Task: estimate the r²SCAN + one-dimensional multiphonon theory with HSE06 coupling result for a carbon–hafnium defect pair (CSi–HfSi) in β-silicon nitride (total magnetization (μB): 1 for q = -1, 0 for q = -2) (remark: it has rearranged away from the named sites; one vibration describes it poorly; from an extrapolated curve; other routes probably dominate; near or past the s-wave limit, so it only shows fast capture; such values missed their lab check badly, and real capture can be far faster).
Answer: direct nonradiative multiphonon hole capture cross section at T = 300 K, initial charge state -2 2.4e-13 cm²

Q: What does LAK on r²SCAN geometries give for InAlP$_{2}$ in space group P-4m2 doped to 3.4×10²⁰ cm⁻³ with C on the P sublattice (1.56% of sites) (ordered alloy, periodic dopants in charge state q = 0, undoped lattice parameters from r2SCAN, w/o SOC) (remark: not checked against measurements)?
A: The Fermi level penetration into the valence band (rigid bands of the pure host, same hole density) is 0.142 eV and the rigid-band density of states at the Fermi level of the undoped host at the same hole concentration is 4.5e+21 per eV per cm³.

Q: What does LAK on r²SCAN geometries give for an O atom (bonded to 3 Ga at 1.87 to 1.98 Å) in a-Ga-Zn-O (cation ratio Ga:Zn = 5:1) (quenched structure 6, no defects) (remark: such values missed their lab check; a learned potential made the glass)?
A: The C_Q (e²qQ/h) of ¹⁷O is 4.05 MHz.

Task: estimate the r2SCAN meta-GGA result for Si on Hf's site near the interface of Hf0.5Zr0.5O2/SiO2 on Si(001) (in the a-Hf$_{0.5}$Zr$_{0.5}$O$_{2}$ film, 0.9 Å past its first interface with SiO$_{2}$ (interface 2 of the stack), site's bonded neighbours: 6 O) (remark: one site in one model; shallow levels aren't counted).
Answer: equilibrium charge state for any Fermi level position in the Si gap 0.00 e